* BiInSn(11-22) slab (No. 194): r²SCAN+rVV10 surface energy 0.48 J/m²
* GaGeN3Zn (No. 4): hybrid DFT (HSE06) lattice thermal conductivity in its best direction at 300 K by the Boltzmann equation in HSE06 80.25 W/(m K)